Calculated properties

r²SCAN on r²SCAN+rVV10 geometries run on F-terminated m-HfO2(-111) (18.3 F nm⁻²), intact adsorbed MoOCl4, coverage 0.76 per nm² (remark: the surface is metastable, as it has a lower form) finished: adsorption-induced vacuum level shift ΔE_vac (relative to the surface without adsorbate) = 0.25 eV
HSE06 ΔSCF run on m-HfO2(001)/a-SiO2 heterostructure, Si atom (bonded to 4 O at 1.60 to 1.65 Å; 3.5 Å from the defect's centre; 4.3 Å into the amorphous SiO2 from the other interface) at interstitial H (charge +1; 6.7 Å into the amorphous SiO2 from the interface) in a stack (remark: atoms' shifts narrowly missed their lab check; one small model of the interface; the frozen core made Si's shifts 12% too large in test molecules) finished: silicon 2p binding energy minus its average over the interior of the amorphous SiO2 lacking the defect = 0.80 eV
PBEsol on r²SCAN geometries run on Ta2C (space group P-3m1), K migration by the vacancy mechanism, on Ta's site, paired with a vacancy of Ta (remark: not checked against measurements; activation energies built on it missed their lab check) finished: migration barrier within the (001) plane = 4.92 eV, upper bound on the migration barrier for three-dimensional diffusion = 7.38 eV, highest transition-state energy among the impurity hops, referenced to the ground-state impurity–vacancy complex = 2.76 eV
r²SCAN molecular dynamics run on bare MgO(100), one impact of a neutral 35 eV Ar atom, incident along the normal, aimed at a point 0.1 Å from the highest atom, which is O, on a line that passes 0.09 Å from O at the top and 0.10 Å from Mg 2.1 Å below the top, slab at 0 K, depths below the host's highest atom, negative above it (remark: the total energy wasn't well conserved; one trajectory, not a mean) finished: net potential-energy increase ΔEp after 48.2 fs = 19.39 eV, net potential-energy increase ΔEp after 78.8 fs = 20.20 eV, net potential-energy increase ΔEp after 99.1 fs = 18.38 eV, net potential-energy increase ΔEp after 116.6 fs = 13.28 eV, net potential-energy increase ΔEp after 142.9 fs = 10.80 eV, net potential-energy increase ΔEp after 155.7 fs = 13.60 eV
transition-state theory on RPBE//r²SCAN+rVV10 run on ZnF2(110), ligand transfer F* + BBr3 → Br* + BFBr2, which hands Br to a top Zn atom (originally bonded to 5 F), 1.65 nm² cell (remark: r2SCAN+rVV10 missed its lab check on barriers; a higher saddle may lie on the way; a lower path may exist) finished: common logarithm of the elementary-step rate constant in s⁻¹ at 150 °C, referenced to the adsorbed state = 10.0, common logarithm of the elementary-step rate constant in s⁻¹ at 250 °C, referenced to the adsorbed state = 10.7
HSE06 on r²SCAN geometries run on amorphous In2O3, O atom (bonded to 3 In; 2.53 Å from the defect) at an O vacancy (charge +2; the missing O was bonded to 4 In; nearest metals In at 2.5 Å, In at 2.5 Å, In at 2.5 Å, In at 2.7 Å and In at 3.5 Å) (remark: such values missed their lab check; a learned potential made the glass) finished: nuclear quadrupole coupling constant C_Q of ¹⁷O = 5.25 MHz
r²SCAN+rVV10 run on bare Cu(100), O atom (bonded to C, and to 2 Cu of the surface; one of 2 alike) of intact adsorbed Mo(CO)6, coverage 0.99 per nm² (remark: at best metastable, as a reacted form is lower) finished: length of the O–C bond = 1.23 Å, O–Cu bond length to the surface = 2.26 Å, vertical distance above the highest heavy atom of the adsorbate-free surface = 1.8 Å
RPBE on r²SCAN geometries run on excess Sb atom in non-crystalline Ni50Zr50, relaxed from the largest voids, mean over sites (remark: the same calculation in r2SCAN missed its lab check; a learned potential made the glass; single hops understate the barrier to diffusion) finished: Em of the easiest single hop = 0.94 eV
HSE06 ΔSCF on r²SCAN+rVV10 geometries run on hydroxylated wz-ZnO(0001) (5.6 μ-OH nm⁻²), O atom (bonded to H and O, and to Zn of the surface; donating an H bond to O; one of 2 alike) of intact adsorbed H2O2, coverage 0.92 per nm² (remark: not checked against measurements; the slab has an unscreened polarization field; at best metastable, as a reacted form is lower; a bond of the surface opens; less sure, as electrons probably drifted into a level that the hole pulls down) finished: O 1s XPS chemical shift vs. O bonded to both H and O in the free H2O2 molecule = -5.00 eV
r2SCAN meta-GGA run on non-crystalline HfO2 confined between the (001) faces of two TiN electrodes, Ti atom (bonded to 1 H at 1.76 Å and 5 N at 2.03 to 2.15 Å; bonded to the added H; in the electrode's outer plane) at interstitial H (1.6 Å into the amorphous HfO2 from the electrode's outer plane) in a stack (remark: one small model of the interface; the stack has a lower, rebuilt form; includes a wider rearrangement of the stack; atoms move off their sites) finished: ground-state net Bader charge on the titanium atom = 1.79 e
r2SCAN meta-GGA run on CoFe (space group Pm-3m), in tension along [111], other stresses relaxed (remark: past the first instability in PBEsol) finished: σ_true (tension, ε = 35%) = 30.5 GPa
r2SCAN meta-GGA run on near-interface H_i at the GaAs(001)/pseudomorphic In0.5Ga0.5P interface, 5.3 Å into the In0.5Ga0.5P from interface 1, bonded to 1 P at charge +1, bonded to 1 Ga at charge -1, Fermi level at the VBM of GaAs, against H2 molecules (remark: one site in one model; not checked against measurements) finished: formation energy (q = 0) = 1.79 eV
r²SCAN with HSE06 band edges run on normal spinel magnesium aluminum oxide, W on the Al site (W_Al) finished: most positive stable charge = 3 e, q_min (lowest stable charge state) = -1 e
optB86b-vdW on r²SCAN geometries run on hafnium diboride (space group P6/mmm, hexagonal), Sn on the Hf site (Sn_Hf), rich limits set by the pure elements or spontaneous vacancies, ignoring other compounds (remark: not checked against measurements; may not be converged with the cell's size) finished: defect formation energy of dissolved Sn, Hf-rich chemical potentials, bulk Sn reference = 7.06 eV, defect formation energy of dissolved Sn, B-rich chemical potentials, bulk Sn reference = 3.93 eV
HSE06 on r²SCAN geometries run on a-InGaZnO4 at a low density of 4.75 g/cm³, Zn atom (neighbours O at 1.83, 1.85 and 2.40 Å; nearest metal In at 2.80 Å; 2.42 Å from the defect) at an O vacancy holding one H (charge 0; as H on metal; the missing O was bonded to 2 In and 1 Zn; nearest metals In at 1.6 Å, Zn at 2.4 Å, In at 2.4 Å, Ga at 3.0 Å and In at 3.7 Å) (remark: a learned potential made the glass; it may ionize in a larger cell; this form is never the stable one in HSE06) finished: s-like net spin within the atom's PAW radius = 0.029 electrons, np↑ − np↓ within the atomic PAW sphere = 0.046 electrons, d-projected spin population within the atomic PAW sphere = 0.020 electrons
LC-ωPBE-D3(BJ)/SMD//B3LYP-D4 run on wet-chemical Si-H bond oxidation by aqueous PAA (peracetic acid) in a SiH2(SiH3)-H cluster representing silicon, 3 further explicit waters, etchant at 1 mol/L, one-step oxidation (remark: this method missed its lab check; the change with temperature is unreliable) finished: log10 of the reaction rate per bond in 1/s from the Eyring equation at 80 °C with 1 M etchant = -12.2
rev-vdW-DF2 run on SiH3N(CH3)2 adsorbed on Si-terminated PtSi(011) (axes b < a < c) precovered with 3.8 CH2CHCH2 per nm², 1.58 nm² cell (remark: this method missed its lab check on clean surfaces; it binds differently on the clean surface) finished: E_ads − E_ads(clean surface), positive if weaker = 0.94 eV
HSE06 hybrid DFT run on hafnium zirconate (space group Pc, monoclinic), Al–Ti complex (Al_Hf–Ti_Hf), an ordered alloy, in its lowest form at each charge (remark: the pair may not be bound; the supercell may bias an open shell's anisotropy; not checked against measurements) finished: dΔE_f/dε for (001) in-plane biaxial strain (positive in tension), q = -3, εF = 0 at the VBM = -54 meV/%, strain coefficient of the formation energy for uniaxial stress along [100], tension positive, charge state q = -3, EF = VBM = 10 meV/%
HSE06-D3(BJ)//r²SCAN+rVV10 run on hydroxylated α-cristobalite SiO2(101) with 4.9 single silanols per nm², etch step (*NH)3SiF + HF(g) + NH3(g) → (*NH)2SiF2 + *NH2 + NH3(g) (HF breaking the Si-N back bond, with NH3 as the proton's relay; NH in place of three of the site's O neighbours), 1.63 nm² cell (remark: not checked against measurements; a proton is already shared or passed in the adsorbed state) finished: ΔEco-ads of the two molecules prior to reaction (negative means binding) = -1.50 eV
ωB97M-V//ωB97X-D3(BJ) run on reactant complex of the gas-phase protolysis MoCp2Cl2 + N2H4 → Mo(NH2NH)CpCl2 + CpH, singlet (remark: not checked against measurements) finished: ΔH(298 K) relative to separated reactants = -36.5 kJ/mol
HSE06 hybrid DFT run on zinc-blende GaAs (space group F-43m), Na on Ga's site, charge -1, spin 1/2, about C3v symmetry, nucleus: Na with 4 As at 2.65 to 2.68 Å, part of the defect, 2.68 Å from the atom with the most spin (remark: the isotropic part lacks core polarization) finished: principal ²³Na hyperfine coupling constant (smallest in magnitude) = 6.85 MHz, principal ²³Na hyperfine coupling constant (intermediate in magnitude) = 6.85 MHz, largest-magnitude principal value of the ²³Na hyperfine tensor = 34.0 MHz
ωB97M-V/SMD//B3LYP-D4 run on TS3 (aq.) of Si-N bond hydrolysis in cluster SiF3-N(CH3)SiH3 modelling SiCN, water attack assisted by H3PO4, 3 further explicit waters, etchant at 1 mol/L, associative path; at this point: Si-O forms finished: WBI of the Si–N bond to the leaving group = 0.48, IAO charge on the central Si atom = 1.98 e, IAO atomic charge on the departing N atom = -0.79 e, Wiberg bond order (WBO) of the forming silicon–oxygen bond = 0.08
ωB97M-V/C-PCM//B3LYP-D4 run on the aqueous cleavage of the Ti-O bond of Ti(OH)3-OTi(OH)3 (a cluster model of TiO2) by HO2⁻ (keeping its O-O bond), 3 further explicit waters, etchant at 1 mol/L, a path on which the metal first binds the new group (remark: this method missed its lab check; includes the metal's uptake of water; the metal may hold too few waters; forms with a further bridge, which can be much lower, were left out) finished: G(TS4) − G(separated reactants) for Ti-O cleavage at 25 °C = -51.9 kJ/mol
r²SCAN ΔSCF on r²SCAN+rVV10 geometries run on clean TiN(100), surface Ti atom (bonded to 5 N, and to Al of the adsorbate; 0.2 Å below the adsorbate-free surface's top heavy atom) beside the adsorbed product of the step AlMe2(OiPr) → AlMe(OiPr)* + Me*, coverage 0.86 per nm² (remark: its lab check passed, but had no case like this; the program warned about the relaxation's electronic state; the product may have lower forms) finished: Ti 2p3/2 core-level shift with respect to the substrate line = -0.35 eV, initial-state part of BE(Ti 2p3/2) − BE(substrate Ti 2p3/2) = -0.44 eV, final-state relaxation term in BE(Ti 2p3/2) − BE(substrate Ti 2p3/2) = 0.09 eV
r²SCAN+rVV10//rev-vdW-DF2 run on splitting of chemisorbed HCl into chlorine and hydrogen adatoms on Ru(0001) pre-covered by chlorine at 6.9 atoms/nm², 1.02 nm² cell (remark: the same calculation in rev-vdW-DF2 missed its lab check on clean surfaces' barriers; the saddle is mainly another motion than the bond's breaking; it binds differently on the clean surface; the clean surface's value is doubtful) finished: ETS(covered) − ETS(clean), both relative to the gas phase = 0.25 eV
r²SCAN+rVV10 run on OH on the (111) face of fluorinated bixbyite Y2O3 with 9.3 F/nm², coverage 0.52 per nm², intact (remark: not checked against measurements; a self-trapped state could be lower; the gap nearly closes, so it's sensitive to the cell and method; one of several forms of this termination; a bond of the surface opens) finished: adsorbate binding energy Eb (more negative = stronger binding) = -1.52 eV
r2SCAN meta-GGA run on near-interface N_Ge in the GeO2/Ge(001) system, 4.0 Å into the Ge from interface 1 (remark: one site in one model; one charge is only metastable; the same calculation in HSE06 missed its lab check) finished: 0/-1 trap level above the germanium valence band edge = -0.14 eV
r²SCAN on HSE06 geometries run on rutile titania (space group P42/mnm, tetragonal), vanadium on the Ti site, charge 0, spin 1/2, about C2v symmetry, nucleus: Ti with 6 O at 1.94 to 1.98 Å, 3.58 Å from the atom with the most spin, mean of 4 alike (remark: hardly checked against measurements for such a metal; its structure isn't quite that of the measured centre; in a test radical the isotropic part was over 25% off the all-electron value) finished: ⁴⁷Ti isotropic hyperfine coupling constant = -2.81 MHz, A_dip(⁴⁷Ti) (A∥ = A_iso + 2A_dip) = -0.34 MHz
r²SCAN on HSE06 geometries run on aluminium nitride, Li–Ti complex (Li_Al–Ti_Al), charge -2, spin 1/2, about Cs symmetry, nucleus: N with 3 Al at 1.86 to 1.87 Å and 1 Ti at 2.16 Å, 2.16 Å from the atom with the most spin (remark: in a test radical the isotropic part was over 25% off the all-electron value) finished: ¹⁴N isotropic hyperfine coupling constant = -1.34 MHz, ¹⁴N anisotropic hyperfine constant b (A∥ = a + 2b) = 1.02 MHz
transition-state theory on RPBE//r²SCAN+rVV10 run on Ni(111) with 1.2 Cl/nm² on the terrace, etch step *Ni + *Cl → NiCl(g) (the Ni is an adatom, and takes Cl from the terrace), 0.83 nm² cell (remark: not checked against measurements; a higher saddle may lie on the way; the products lie above the transition state) finished: log10(k/s⁻¹) for barrier crossing at 25 °C = 9.0, log10(k/s⁻¹) for barrier crossing at 250 °C = 10.6, log10(k/s⁻¹) for barrier crossing at 600 °C = 11.4
RPBE//rev-vdW-DF2 run on Ir(100): cyclo[CCH2CH2CHCHCHCH2CH]* → cyclo[CCH2CH2CCHCH2CHCH]* + H* (remark: not checked against measurements) finished: reaction energy for separately adsorbed reactants and products = -0.08 eV
r²SCAN+rVV10 run on zinc-blende-type AlN alloyed with Sr and Hf at cation fractions of 8.33% and 8.33%, respectively, stress-free, one quasi-random Al40Sr4Hf4N48 cell finished: V/N_cation = 22.79 Å^3